Calculated properties

| formula | symmetry | system | theory | remark | heat of formation [eV atom⁻¹] | experiment |
|---|---|---|---|---|---|---|
| Cd2BeSSe2 | Imm2, No. 44 | - | DFT-PBEsol | doubtful: it includes the strain energy of another functional's geometry | -0.62 | - |
| Ag5In3 intermetallic | P-3m1, No. 164 | - | DFT-PBE | - | 0.06 | - |
| tetragonal strontium hafnate | - | - | DFT-PBE | doubtful | -3.40 | SrHfO3 (monoclinic): formation enthalpy = -1827 kJ/mol |
| HfTiN2 (hafnium titanium nitride) | P4/mmm, No. 123 | - | PET-OMAD-S (machine-learned potential) | - | -1.92 | - |
| Pt4Se3S3Te2 | - | 2D sheet | DFT (LDA) | doubtful: it includes the strain energy of another functional's geometry | -0.36 | - |
| GeBi2Te4 | R3m, No. 160 | - | r2SCAN+rVV10 | doubtful: it includes the strain energy of another functional's geometry | -0.18 | GeBi2Te4 (R-3m): formation enthalpy = -114 kJ/mol |
| WCo2Ni2Si7 (tungsten cobalt nickel silicide) | R3m, No. 160 | - | DFT-PBEsol | - | -0.43 | - |
| Sb4Se3SI4 | Pm, No. 6 | - | SevenNet-0+D3(BJ) (machine-learned potential) | - | -0.49 | - |
| MgAl2 intermetallic | P-3m1, No. 164 | - | SevenNet-l3i5 (machine-learned potential) | - | 0.03 | - |
| YScN2 (yttrium scandium nitride) | P4/mmm, No. 123 | - | AM05 | doubtful: it includes the strain energy of another functional's geometry | -2.00 | - |
| TiTa3O8 | P2/m | - | PW91 | doubtful: it includes the strain energy of another functional's geometry | -2.75 | - |
| TeSe3O12 | P-1 | - | PBE+D3(BJ) | doubtful: it includes the strain energy of another functional's geometry | -0.25 | - |
| SiGe3N4O2 | P1, No. 1 | - | PBE+D3(BJ) | doubtful: it includes the strain energy of another functional's geometry | -0.80 | - |
| In2Ga2As3N | Pm | - | DFT-PBEsol | - | -0.14 | - |
| NaHTeO4 | P2_1/c, No. 14 | - | SevenNet-l3i5 (machine-learned potential) | - | -1.09 | - |
| Ge2Sb2Se5 | Cm, No. 8 | - | DFT (LDA) | - | -0.21 | - |
| tetragonal lanthanum dicarbide | - | - | DFT-r2SCAN | - | -0.41 | formation enthalpy = -17 kcal/mol (298 K) |
| AgIr3 intermetallic | Pm-3m, No. 221 | - | DFT-PBE | - | 0.47 | - |
| AlTa3Si2C5 | Cm, No. 8 | - | revTPSS | doubtful: it includes the strain energy of another functional's geometry | -0.04 | - |
| Ga2AlAs3 (gallium aluminum arsenide) | Cmc2_1, No. 36 | - | DFT-PBEsol | - | -0.34 | - |
| PdPtSbSn | P3m1, No. 156 | - | PET-OMAD-S (machine-learned potential) | - | -0.51 | - |
| Pb5S2Se3 | C2/m, No. 12 | - | DFT-PBE | - | -0.56 | - |
| TiSn3S4Te4 | C2/m | - | DFT-r2SCAN | - | -0.49 | - |
| tuite (Ca3P2O8) | - | - | revTPSS | doubtful: it includes the strain energy of another functional's geometry | -2.90 | Ca3P2O8 (beta, R3c): formation enthalpy = -4120.8 kJ/mol, or -3.2853 eV/atom (298.15 K) |
| CdMgSi2As4 | I-4, No. 82 | - | WC | - | -0.20 | - |
| YSc5N6 | C2/m | - | SCAN | doubtful: it includes the strain energy of another functional's geometry | -2.16 | - |
| Na3Ta2SbO9 | P-3m1 | - | SevenNet-l3i5 (machine-learned potential) | - | -2.28 | - |
| WGeSi | Cm | - | DFT-PBEsol | doubtful: it includes the strain energy of another functional's geometry | -0.21 | - |
| KCsPO3F | Pnma, No. 62 | - | SevenNet-0 (machine-learned potential) | - | -2.43 | - |
| SnGeSeTe | Cm | - | PET-OMat-S (machine-learned potential) | - | -0.24 | - |
| CoAg intermetallic | P-6m2, No. 187 | - | MACE-MPA-0 (machine-learned potential) | - | 0.45 | - |
| NiFe3Sb3As5 | Pm, No. 6 | - | AM05 | doubtful: it includes the strain energy of another functional's geometry | -0.21 | - |